{"formula": "amorphous InGaZnO4 with 6.9 OH per nm²", "case": "surface Ga atom (bonded to 4 O, and to O of the adsorbate; 2.4 Å below the adsorbate-free surface's top heavy atom) beside intact adsorbed acetic acid, coverage 0.86 per nm²", "xc": "PBEsol ΔSCF on r²SCAN+rVV10 geometries", "remark": "its lab check passed, but had no case like this; one small patch, and a learned potential made the glass; the surface is metastable, as it has a lower form", "core-level Ga 2p3/2 binding-energy shift (relative to the substrate's own line) [eV]": 0.60}